Simulation summary

formula, system, functional, Wiberg bond index of the Si–O bond to the leaving group, net atomic charge of the silicon centre from intrinsic atomic orbitals [e], IAO atomic charge on the departing O atom [e]
"first intermediate in the aqueous cleavage of the Si-O bond of SiF-O at a corner of the prism Si6O9, on the edge between its two triangles, whose other corners bear H (a cluster model of SiO2) by acid hydrolysis with H3O⁺", "3 further explicit waters, etchant at 1 mol/L, associative path; at this point: adduct", ωB97M-V/SMD//B3LYP-D4, 0.67, 1.94, -1.01